Computed values

Q: What does PBEsol give for Ni7Fe6Cu [P4/mmm, No. 123] (under an applied pressure of 1.5 GPa)?
A: The volume per atom is 10.7 Å³/atom.

Q: What does PBEsol give for LiAgAuTaTe4 [P222] (remark: doubtful)?
A: The electron effective mass is 0.86 m₀.